Simulation summary

r²SCAN predicts that V_O–N complex near the a-SiO2/a-InGaZnO4 interface, model 2 (2.3 Å into the amorphous InGaZnO4 from interface 1) (remark: one site in one model; a metastable level in HSE06; the glass itself may hold the carrier; the same calculation in HSE06 missed its lab check) has an ε(0/-1) − E_VBM, a-InGaZnO4 of 1.03 eV.
TASK gives V_O–2H complex near the interface of a-Al2O3 on a-InGaZnO4 (6.6 Å into the amorphous InGaZnO4 from interface 2) (remark: one site in one model; one charge is only metastable; the glass itself may hold the carrier; the passivant doesn't stay bonded at the defect; a nearby site is lower; a lower state of another sort isn't counted; includes a wider rearrangement of the stack; an unsure charge correction; the same calculation in HSE06 missed its lab check) an ε(+4/+3) − E_VBM, a-InGaZnO4 of 3.15 eV.